DFT results

orthorhombic SSnSr3 (space group Pnma), H interstitial (H_i)
functional: r2SCAN, against HSE06's band edges
interstitial hydrogen's acceptor level above the valence-band top: 0.40 eV
defect's deepest level, from the nearer band edge: 0.40 eV

4H-S2Sn, H interstitial (H_i)
functional: r2SCAN+rVV10, against HSE06's band edges
interstitial hydrogen's acceptor level above the valence-band top: 2.14 eV

RbGeI3 (space group P212121), interstitial H
functional: r2SCAN+rVV10, against HSE06's band edges
interstitial hydrogen's acceptor level above the valence-band top: 0.58 eV
defect's deepest level, from the nearer band edge: 0.58 eV